- UB (uranium boride) [C2/m]: GGA-PBE E_f -0.39 eV atom⁻¹
- CrAsO4 (chromium arsenate) [P21/c]: PBE+U E_f -1.86 eV atom⁻¹ [experiment: CrAsO4 (phase not stated): formation enthalpy -1062.1 kJ/mol (298.15 K)]
- NiTeO4 [P21212]: r2SCAN+U E_f -1.15 eV atom⁻¹
- CaCu4P2 (calcium copper phosphide) [P42/mnm]: HSEsol E_f -0.54 eV atom⁻¹
- SmAl2Ge2 (samarium aluminum germanide) [P-3m1]: r²SCAN E_f -0.52 eV atom⁻¹
- NaRuO3 [Pnma]: r²SCAN E_f -1.38 eV atom⁻¹
- Ca2IrH5 (calcium iridium hydride) [P4/nmm]: GGA-PBE E_f -0.62 eV atom⁻¹
- BaCd2V2O8 (barium cadmium vanadium oxide) [P-3]: r²SCAN E_f -2.36 eV atom⁻¹